- Cu2InGaO4 [P2/m]: r²SCAN average distance from the Ga site to its 6 nearest neighbors 2.023 Å
- As1 Ge2 P3 Zn2 [#5]: PBEsol isotropic aggregate VS 3.263 km/s, θD from the mean sound velocity 395.1 K
- Hf2PbSiO8 [Cmm2]: r²SCAN lowest q = 0 optical phonon frequency ν_opt (minus sign if imaginary) 68.94 cm⁻¹, directionally averaged lattice thermal conductivity κL at 300 K 7.827 W/m-K, Tr(κL)/3 at 300 K with zero isotopic mass variance 7.846 W/m-K
- YAu4 [I4/mmm]: r²SCAN (remark: without LO-TO splitting) highest optical phonon frequency at Γ 172 cm⁻¹
- Cd1 Sn1 Te2 [#166], cell parameters taken from PbSnTe2: LDA N(E) within ~0.2 eV of EF 0.186 states/eV per atom
- Cu2 Si1 [#63]: PBEsol N(E) within ~0.2 eV of EF 0.197 states/eV per atom, G_Hill 70.10 GPa, polycrystalline Young's modulus (Hill) 183.1 GPa, ħω_p (directional average) 5.347 eV, bulk resistivity × MFP, directional mean 15.55 10⁻¹⁶ Ω m², ΔE relative to P-62m -17.37 meV atom⁻¹
- Ba1 Mg2 O3 [#71], +0.8% biaxial strain parallel to (100): r²SCAN mean atomic volume 13.3 A^3/atom
- Al3 Co4 Ti1 [#139]: LDA (remark: doubtful: it includes the strain energy of another functional's geometry) heat of formation -0.69 eV atom⁻¹
- As4 Cd1 Mg1 Si2 [#82]: DD-PBE0 computed Eg 1.72 eV
- rock-salt magnesium selenide [#225], -3% biaxial strain parallel to (001): r²SCAN D_calc 4.386 g cm⁻³, mean nearest-neighbor separation 2.650 Å, shortest Mg nearest-neighbour distance 2.650 Å, longest Mg–neighbour distance in the first coordination sphere 2.784 Å, lattice strain Δd/d0 of the (001) planes 1.908 % [lab value: unstrained MgSe (rock salt, Fm-3m): density = 4.21 g/cm³]
- Mo2 Nb1 Ru4 Si5 [#139]: r²SCAN+SOC heat of formation -0.42 eV atom⁻¹
- In2 O6 Zn3 [#160], +3% biaxial strain parallel to (0001): r²SCAN strain energy 19.35 meV atom⁻¹, average in-plane stress (tensile positive) 7.627 GPa
- ceria (CeO2) [Fm-3m]: r²SCAN+D3(BJ) static dielectric constant 27.8 [lab value: static permittivity = 21.2 (293 K, at 0.5 to 1.5 MHz)]
- Ga1 In2 Zr1 [#139], 1.5 GPa: PBEsol (remark: without LO-TO splitting) highest optical phonon frequency at Γ 197 cm⁻¹
- Mg1 Sn1 Te2 [#166]: WC N(E) within ~0.2 eV of EF 0.055 states/eV per atom
- In3TaS4 [I-43m]: PET-OMat-S (machine-learned potential) heat of formation -0.57 eV atom⁻¹
- Al1 In1 Mg1 Se4 [#82]: HSE06 computed Eg 2.83 eV
- Ag1 Ca1 F6 Y1 [#143]: HSE06 computed Eg 5.53 eV
- NaBeP [P-6m2]: PET-OMAD-S (machine-learned potential) elastic modulus C44 16.85 GPa, Poisson's ratio (Voigt–Reuss–Hill average) 0.211, longitudinal sound speed in the polycrystalline material 6.996 km/s, isotropic aggregate VS 4.234 km/s, θD from the mean sound velocity 540.2 K
- Cu4 Si1 [#87]: r²SCAN+SOC mean atomic volume 11.6 A^3/atom
- Y3AlO [Pm-3m]: HISS (remark: without LO-TO splitting) highest optical phonon frequency at Γ 420 cm⁻¹
- Ta2WAl [P4/mmm]: PBEsol heat of formation -0.11 eV atom⁻¹
- Bi1 Cs1 F6 Zn1 [#149], -1% biaxial strain parallel to (10-10): GW (G0W0 from HSE06) computed minimum direct energy gap 8.171 eV
- Cu1 Mn1 N1 [#129], 12 GPa: LDA N(E) within ~0.2 eV of EF 0.404 states/eV per atom, spin polarisation near the Fermi level 22.00 %, largest local spin magnetic moment μ_spin 2.548 Bohr magnetons
- Cd1 O3 Sr2 [#71]: HSE06 computed Eg 3.23 eV
- Se5 Zr1 [#63]: r²SCAN+D3(BJ)-ATM mean atomic volume 26.5 A^3/atom
- Be1 Cd1 O2 [#122], 12 GPa: HSE06 mean atomic volume 9.7 A^3/atom
- Zr4Ru [I4/m]: LDA (remark: doubtful: it includes the strain energy of another functional's geometry) heat of formation -0.24 eV atom⁻¹
- Mg3 O4 Zn1 [#65]: HSE06+BSE refractive index at 589 nm including excitonic effects 1.896
- O4 Se1 Te1 [#26]: PBEsol average electron effective mass 0.88 m0
- Ba1 Cd4 Ga2 In2 Sr1 [#38]: PET-OMat-S (machine-learned potential) bulk modulus B0 38 GPa
- Sn3PtS7Te [R3m]: PBEsol heat of formation -0.39 eV atom⁻¹